| Formula | Symmetry | System | Method | Remark | Result | lab value |
|---|---|---|---|---|---|---|
| hcp gadolinium | P63/mmc | - | PBEsol | - | net magnetization 7.63 μB/atom | saturation moment per atom = 7.5 μB (printed per Gd atom) |
| ordered Cd0.75Hg0.25Te | Pm | - | PBEsol | - | volume 34.0 Å3/atom | - |
| β-GaSe | P63/mmc | at 0.5 GPa | PBE+D3(BJ) | - | ΔV/V0 -1.667 % | - |
| ordered Sc0.5Al0.5N | C2/m | ε = -3% along [001], all other strain components zero | optB86b-vdW | - | computed band gap 0.57 eV | - |
| MnFe2Si | Fm-3m | +1.2% uniaxial strain along [111] | MACE-MPA-0 (machine-learned potential) | - | strain energy Es 1.670 meV atom⁻¹; longitudinal stress in uniaxial tension (+) or compression (−) 4.048 GPa | - |
| LaTaN2O | Fmmm | ε_[010] = -2%, uniaxial | PBEsol | - | volume 12.8 Å3/atom | - |
| AlBN2 | P3m1 | +2.4% uniaxial strain along [0001] | PBEsol | - | mean ε_trans -0.411 % | - |
| W3VS4Te4 | Pm | - | r2SCAN | doubtful: it includes the strain energy of another functional's geometry | formation enthalpy -0.49 eV atom⁻¹ | - |